Calculated properties

| Formula | Symmetry | Case | Theory | Remark | Result |
|---|---|---|---|---|---|
| Ga2SeTe | No. 187 | uniaxial [11-20] strain of +2% | PBE+D3(BJ) | - | volume per atom 27.5 Å^3/atom |
| Ca3In2 | No. 127 | lattice parameters set to Ca3Hg2 values | PBE | - | mean nearest-neighbour (NN) spacing 3.203 angstrom; average In-site bond length (9 nearest neighbors) 3.288 angstrom |
| NaSn5 | No. 113 | - | PBEsol | - | E_form -0.11 eV per atom |
| GeInSbTe4 | - | two-dimensional (2D) nanosheet, lattice parameters set to GeBiSbTe4 values | PBEsol | doubtful | ionization potential (IP) 5.34 eV |
| CoHf2Pd2Si4 | No. 44 | - | PBEsol | - | density of states N(E) averaged over approximately EF ± 0.2 eV 0.510 states/eV per atom |
| HfTa3O8 | Pmmm | - | PBEsol | - | density of states N(E) averaged over approximately EF ± 0.4 eV 0.389 states/eV per atom |
| C2Sr-I | - | - | r²SCAN | - | calculated minimum vertical band gap 2.795 eV |
| C3TaWZr | No. 164 | ordered P-3m1 structure with 33% unlike-atom pairs | PBEsol | - | density of states N(E) averaged over approximately EF ± 0.4 eV 0.318 states/eV per atom; energy difference ΔE with respect to the P3m1 ordered configuration -2.286 meV/atom |